Computed values

With DFT (PBEsol), we obtain for monoclinic Hg6CdSeTeS5 (space group Cm, No. 8) an arithmetic mean of the Voigt and Reuss shear moduli of 15.11 GPa, a Hill Young's modulus E$_{H}$ of 41.52 GPa, a maximum zone-centre phonon frequency ω$_{max}$ of the modelled cell of 274.2 cm⁻¹, a mixing enthalpy with respect to Imm2 CdHg$_{6}$SeTe$_{6}$ and Imm2 CdHg$_{6}$SeS$_{6}$ of 6.817 meV atom⁻¹, a Poisson's ratio ν$_{H}$ in the Hill approximation of 0.374 and a polycrystalline longitudinal sound velocity of 3.182 km/s.